Q: What does DFT-r2SCAN give for Rh3In7 (Im-3m)?
A: The enthalpy of formation is -0.37 eV atom⁻¹.

Task: estimate the DFT-r2SCAN result for Ba2NdCu3O6 (P4/mmm).
Answer: enthalpy of formation -2.09 eV atom⁻¹

Q: What does r2SCAN+rVV10 give for K2ZnTe2 (Ibam)?
A: The enthalpy of formation is -1.03 eV atom⁻¹.

Task: estimate the DFT-PBE result for TiIr (Cmcm).
Answer: enthalpy of formation -0.78 eV atom⁻¹

Q: What does DFT-r2SCAN give for AuCd-type MoIr?
A: The enthalpy of formation is -0.34 eV atom⁻¹.

Task: estimate the DFT-r2SCAN result for NaSr3NbO6 (R-3c).
Answer: enthalpy of formation -2.98 eV atom⁻¹

Q: What does DFT-r2SCAN give for CsSrRh4Ge4 (P4/mmm)?
A: The enthalpy of formation is -0.67 eV atom⁻¹.

Q: What does HSE06+D3 give for Tl2CuGaO3 (Cm)?
A: The enthalpy of formation is -0.94 eV atom⁻¹.

Q: What does DFT-r2SCAN give for La2Ru2Ge (Immm)?
A: The enthalpy of formation is -0.42 eV atom⁻¹.

Task: estimate the r2SCAN+rVV10 result for strontium niobium oxynitride (Ima2).
Answer: enthalpy of formation -2.62 eV atom⁻¹

Task: estimate the DFT-r2SCAN result for LaNi4Cd (P63mc).
Answer: enthalpy of formation -0.17 eV atom⁻¹

Task: estimate the DFT-r2SCAN result for ThRuP (I41md).
Answer: enthalpy of formation -1.14 eV atom⁻¹